First-principles data

compound; space group; case; functional; remark; result
Fr2BaSrF6; Fm-3m; -2% biaxial strain in the (111) plane; optB88-vdW; doubtful: the cell may not be fully relaxed; calculated lowest direct bandgap 5.539 eV
AuInS2; R-3m; -; r2SCANh; -; calculated band gap Eg 1.86 eV
ordered ZnS0.8Se0.2; #160; -; r2SCAN meta-GGA; -; hole effective mass mh* harmonically averaged over directions 0.431 mₑ
BNb2Sb; #194; -; PET-OMAD-S (machine-learned potential); -; ΔHf -0.53 eV/atom